Calculated properties

[PBE0-D3(BJ)//ωB97X-D3(BJ) (ωB97X-V for some structures)] gas-phase reaction MoOF4 + cyclo[NHSiH2NHSiH2] → MoO(cyclo[NSiH2NHSiH2])F3 + HF, second reactant: a molecular model of a silazane ring of two Si; surface modeled: silicon nitride (remark: not checked against measurements; the saddle lies below the separated products; a structure keeps a stray imaginary mode): activation enthalpy at 298 K (from separated reactants, singlet path) = 10.3 kJ/mol
[r2SCAN-D4//PBE0-D3(BJ)] gas-phase reaction BH2(NMe2) → BH + HNMe2 (remark: not checked against measurements; the saddle lies below the separated products; the program warned about an electronic state): activation enthalpy at 298 K (one step) = 432.2 kJ/mol
[CCSD(T)//ωB97X-D3(BJ)] oxidative addition reaction IrCl(CO)2 + H2O → IrH(OH)Cl(CO)2 in the gas phase (remark: the same calculation in ωB97M-V missed its lab check on activation energies; its basis overbinds saddles with such heavy atoms, so the barrier is probably too low): activation enthalpy at 298 K (from separated reactants, singlet path) = 35.4 kJ/mol
[PBE0-D3(BJ)] gas-phase reaction W(NEt2)5 → WH(NEt2)4 + EtN=CHMe (remark: not checked against measurements): activation enthalpy at 298 K (one step) = 159.4 kJ/mol, activation entropy at 298 K and 1 bar (one step) = 0 J/(mol K)
[r2SCAN+rVV10//PBE0-D3(BJ)] gas-phase reaction Cu(hfac)2 → Cu(hfac)(CF3) + CF3C(O)CHCO, hfac: hexafluoroacetylacetonate (remark: the same calculation in ωB97M-V missed its lab check on main-group barriers; the saddle lies below the separated products; a bond opens before this saddle, over an unknown barrier): activation enthalpy at 298 K (one step) = 214.0 kJ/mol
[PBE0-D3(BJ)] gas-phase reaction Al(CH3CH(CH2)CH3)2Cp → AlH(CH3CH(CH2)CH3)Cp + CH3C(CH2)CH3 (remark: the same calculation in ωB97M-V missed its lab check on main-group barriers): activation enthalpy at 298 K (one step) = 128.1 kJ/mol, activation entropy at 298 K and 1 bar (one step) = -6 J/(mol K)
[PBE0-D3(BJ)] the gas-phase reaction Zn(C2H5)F → ZnHF + C2H4 (remark: the same calculation in ωB97M-V missed its lab check on main-group barriers): activation enthalpy at 298 K (one step) = 226.6 kJ/mol, activation entropy at 298 K and 1 bar (one step) = -10 J/(mol K)
[PBE0-D3(BJ)//ωB97X-D3(BJ)] the gas-phase reaction H2O + Si(CH3)(OSiH3)3 → CH4 + Si(OH)(OSiH3)3, second reactant: a molecular model of a methyl; surface modeled: a low-k organosilicate (remark: not checked against measurements): activation enthalpy at 298 K (from separated reactants, singlet path) = 162.4 kJ/mol
[CCSD(T)//PBE0-D3(BJ)] gas-phase reaction Cu(dmap) + H2O → Cu(OH) + Hdmap, dmap: 1-dimethylamino-2-propoxo (remark: not checked against measurements; the saddle lies below the separated products; the reactants first form a complex; the barrier from the reactants' complex may be much higher): activation enthalpy at 298 K (one step, from separated reactants) = -79.0 kJ/mol
[PBE0-D3(BJ)//ωB97M-V] gas-phase reaction Sn(iPr-amd)2 + H2O → Sn(OH)(iPr-amd) + HiPr-amd, iPr-amd: N,N'-diisopropylacetamidinato (remark: not checked against measurements; the saddle lies below the separated products; the reactants first form a complex; the barrier from the reactants' complex may be much higher): activation enthalpy at 298 K (one step, from separated reactants) = -8.9 kJ/mol
[r2SCAN-D4//ωB97X-D3(BJ)] gas-phase ligand exchange WH2Cp2 + AlCl3 → WHCp2Cl + AlHCl2 (remark: not checked against measurements; the saddle lies below the separated products): activation enthalpy at 298 K (from separated reactants, singlet path) = 33.7 kJ/mol
[ωB97M-V//ωB97X-D3(BJ)] protonolysis reaction TiBr4(g) + HI(g) → TiBr3I(g) + HBr(g) (remark: this method missed its lab check on activation energies): activation enthalpy at 298 K (from separated reactants, singlet path) = 72.7 kJ/mol
[ωB97M(2)//PBE0-D3(BJ)] gas-phase reaction SiH2Cl2 + NH3 → SiH2Cl(NH2) + HCl (remark: not checked against measurements; the barrier from the reactants' complex may be much higher): activation enthalpy at 298 K (one step, from separated reactants) = 41.0 kJ/mol
[CCSD(T)//PBE0-D3(BJ)] gas-phase reaction Zn(acac)2 + HF → ZnF(acac) + Hacac, acac: acetylacetonato (remark: not checked against measurements; the saddle lies below the separated products; the barrier from the reactants' complex may be much higher): activation enthalpy at 298 K (one step, from separated reactants) = 11.0 kJ/mol
[ωB97M(2)//PBE0-D3(BJ)] gas-phase reaction Al(CH2CHCH2)(C2H5)2 → AlH(CH2CHCH2)(C2H5) + C2H4 (remark: the same calculation in ωB97M-V missed its lab check on main-group barriers; a bond opens before this saddle, over an unknown barrier): activation enthalpy at 298 K (one step) = 137.4 kJ/mol
[PBE0-D3(BJ)] gas-phase reaction InH2(SiMe3) → InH + SiHMe3 (remark: not checked against measurements): activation enthalpy at 298 K (one step) = 118.9 kJ/mol, activation entropy at 298 K and 1 bar (one step) = -26 J/(mol K)
[PBE0-D3(BJ)//ωB97X-D3(BJ)] gas-phase addition MoO2(acac)2 + H2 → MoH(O)(acac)2(OH), acac: acetylacetonate (remark: not checked against measurements): activation enthalpy at 298 K (from separated reactants, singlet path) = 202.7 kJ/mol
[ωB97M-V//PBE0-D3(BJ)] gas-phase reaction W((CH3)3CN)2(N(CH3)2)2 → W((CH3)3CN)2(CH3NCH2) + HN(CH3)2 (remark: this method missed its lab check on main-group barriers; the saddle lies below the separated products): activation enthalpy at 298 K (one step) = 186.1 kJ/mol
[ωB97M(2)//ωB97M-V] gas-phase reaction Se(OtBu)2 + NH3 → Se(NH2)(OtBu) + tBuOH (remark: not checked against measurements; the barrier from the reactants' complex may be much higher): activation enthalpy at 298 K (one step, from separated reactants) = 155.0 kJ/mol
[PBE0-D3(BJ)//ωB97X-D3(BJ) (ωB97X-V for some structures)] gas-phase reaction MoOCl4 + SiH(OSiH3)3 → MoO(Si(OSiH3)3)Cl3 + HCl, second reactant: a molecular model of a hydride; surface modeled: silica (remark: not checked against measurements): activation enthalpy at 298 K (from separated reactants, singlet path) = 88.6 kJ/mol
[ωB97M-V//PBE0-D3(BJ)] gas-phase reaction Ge(NiPr2)4 → Ge(NHiPr)(NiPr2)3 + propene (remark: not checked against measurements): activation enthalpy at 298 K (one step) = 262.6 kJ/mol, Gibbs energy of activation at 298 K and 1 bar (one step) = 266 kJ/mol, Gibbs energy of activation at 500 K and 1 bar (one step) = 268 kJ/mol, Gibbs energy of activation at 700 K and 1 bar (one step) = 270 kJ/mol
[ωB97M-V//PBE0-D3(BJ)] gas-phase reaction Cd(NEt2)2 → CdH(NEt2) + EtN=CHMe (remark: not checked against measurements): activation enthalpy at 298 K (one step) = 172.3 kJ/mol, Gibbs energy of activation at 298 K and 1 bar (one step) = 175 kJ/mol, Gibbs energy of activation at 500 K and 1 bar (one step) = 176 kJ/mol, Gibbs energy of activation at 700 K and 1 bar (one step) = 176 kJ/mol
[ωB97M-V//ωB97X-D3(BJ)] gas-phase oxidative addition CoCp(CO) + CH3CH2I → Co(C2H5)CpI(CO) (remark: this method missed its lab check on activation energies; spin-contaminated; backside and radical paths weren't searched): activation enthalpy at 298 K (from separated reactants, singlet path) = 86.4 kJ/mol
[PW6B95-D3(BJ)//ωB97X-D3(BJ)] gas-phase abstraction Ir(acac)(CO)2 + CH3 → Ir(CH3C(O)CHC(CH2)O)(CO)2 + CH4, acac: acetylacetonate (remark: the same calculation in ωB97M-V missed its lab check on activation energies): activation enthalpy at 298 K (from separated reactants, doublet path) = 27.0 kJ/mol